DFT results

compound	space group	case	functional	remark	density of states N(E) averaged over approximately EF ± 0.4 eV [states/eV per atom]
TiNiSi₂	#123	-	GGA-PBEsol	-	0.507
NbWSe₂Te₂	#187	neutral Te_Se defect, supercell of 24 atoms	vdW-DF-cx	doubtful	0.492